DFT results

SiHCl3 on the (110) surface of molybdenum; rev-vdW-DF2 (remark: some starts fell apart, so it may be short-lived); shortest Cl-Mo distance (adsorbate Cl, surface Mo) 2.75 Å; max. Cl-Si bond length (adsorbate) 2.07 Å; Si–H bond distance in the adsorbate 1.48 Å